Computed values

Within RPBE, the complex formed by a missing Ru atom and the C interstitial (v_Ru–C_i) in tetragonal Al3Ru2 [I4/mmm] (remark: not checked against measurements; a lower pair with a displaced host atom isn't counted; only metastable, as the same atoms are lower as a pair) is found to have a relative formation energy of C (most stable site = 0) under extreme Ru-rich conditions, at which a native defect forms at no energy cost of 3.51 eV, a relative formation energy of C (most stable site = 0) under extreme Al-rich conditions, at which a native defect forms at no energy cost of 0.77 eV and a relative formation energy of C (most stable site = 0) at chemical potentials midway between the two limits of 1.81 eV.
Within PBEsol, the complex formed by a missing Al atom and the C interstitial (v_Al–C_i) in trigonal Al3Cu2 [P-3m1] (V_Al on the 1a site) (remark: not checked against measurements; a lower pair with a displaced host atom isn't counted; only metastable, as the same atoms are lower as a pair) is found to have a relative formation energy of C (most stable site = 0) under extreme Cu-rich conditions, at which a native defect forms at no energy cost of 1.88 eV, a relative formation energy of C (most stable site = 0) under extreme Al-rich conditions, at which a native defect forms at no energy cost of 2.53 eV and a relative formation energy of C (most stable site = 0) at chemical potentials midway between the two limits of 2.20 eV.
Within r2SCAN, C at a vacancy of Al near Al on Zr's site in hexagonal Al3Zr4 [P6/mmm] (substituting one 2d Zr atom) (remark: not checked against measurements) is found to have a relative formation energy of C (most stable site = 0) under extreme Zr-rich conditions, at which a native defect forms at no energy cost of 3.37 eV, a relative formation energy of C (most stable site = 0) under extreme Al-rich conditions, at which a native defect forms at no energy cost of 2.04 eV and a relative formation energy of C (most stable site = 0) at chemical potentials midway between the two limits of 2.71 eV.